Compound; Symmetry; Case; Theory; Remark; Vacuum work function [eV]
tetragonal Co₃Ni₂Si₅; No. 123; (110)-oriented surface, slab thickness = 3.9 Å; DFT-PBEsol; -; 5.09
L12 VCo₃; -; (311)-oriented surface, slab thickness = 4.2 Å; DFT-PBEsol; doubtful: the cells may differ in a second way, such as a distortion that only some of them made, so their differences needn't come from the stated change; 4.65
orthorhombic LaBi₂Sb₂; No. 63; (100)-oriented surface, slab thickness = 4.5 Å; hybrid DFT (HSE06); -; 3.58
orthorhombic NbMo₂Pt; No. 40; (110)-oriented surface, slab thickness = 10.2 Å; r2SCAN+SOC; -; 4.34